First-principles data

Within r2SCAN with semicore states, an O atom (bonded to 2 Ga and 1 Zn at 1.81 to 1.96 Å) (the lower in coupling of 2 such) in low-density non-crystalline InGaZnO₄ (mass density 4.75 g/cm³) (no defects, quench #5) (remark: such values missed their lab check; a learned potential made the glass; the sign means little, as η is near 1) is found to have a ¹⁷O quadrupolar coupling constant C_Q of 4.94 MHz.
Within LAK on r2SCAN geometries, an O atom (bonded to 1 In and 3 Zn; 2.74 Å from the defect) at interstitial H (charge -1; as H on metal; nearest metals Zn at 1.8 Å, In at 1.9 Å, Zn at 2.0 Å, Zn at 3.0 Å and In at 3.1 Å) in a-In-Zn-O (cation ratio In:Zn = 1:1) (remark: such values missed their lab check; a learned potential made the glass; it may ionize in a larger cell; usually not the lowest form at this charge; the sign means little, as η is near 1) is found to have a ¹⁷O quadrupolar coupling constant C_Q of 2.29 MHz.